Computed values

The band of the skeletal bend at C bonded to O and Ru (mixed with the skeletal bend at Ru bonded to seven C and O; skeletal bend at CH bonded to two C and Ru; the highest in wavenumber of 3 such; 2 modes per cell) at the reacting site before the step O-Ru(C5H5)(CO)2* + H2O → O-Ru(OH)(CO)2* + CpH (earlier: RuCpEt(CO)2 binds at O-H and loses Et as C2H6) on (101) surface of α-cristobalite SiO₂ with 4.9 Q³ silanols/nm² (1.6 nm² cell) was studied in r2SCAN+rVV10 (remark: not checked against measurements), where its out-of-plane IR intensity per cell equals 21 km/mol.